HSE run on Ba2Ti3Se8 (space group C2/m), (110) surface, 19.8 Å film finished: E_vac − E_VBM = 4.97 eV
DFT-LDA run on trigonal MgPb2S2Se (space group #156), (11-20) face, 10.1 Å slab finished: E_vac − E_VBM = 4.88 eV
GGA-PBEsol run on trigonal PbSnS2 (space group #164), (10-10) face, 11.9 Å slab (remark: doubtful: the cells may differ in a second way, such as a distortion that only some of them made, so their differences needn't come from the stated change) finished: E_vac − E_VBM = 4.79 eV
r²SCAN run on tetragonal LaBiO2Te (space group #107), (100) face, 4.0 Å slab finished: E_vac − E_VBM = 4.61 eV
TASK run on rhombohedral HfTeHI (space group #160), 2D sheet, 1 monolayer (remark: doubtful) finished: E_vac − E_VBM = 4.30 eV
GGA-PBEsol run on rhombohedral CdGa4Bi4S (space group #160), (010) face, 8.9 Å slab finished: E_vac − E_VBM = 4.35 eV
HSE run on HfSSe, neutral vacancy on the sulfur sublattice in a sheet, simulation box of 36 atoms (remark: doubtful: the k-mesh, or the interpolation on it, may be too coarse) finished: E_vac − E_VBM = 4.77 eV
GGA-PBEsol run on monoclinic Na2Li2NpO5 (space group #8), (010) face, 6.7 Å slab finished: E_vac − E_VBM = 2.65 eV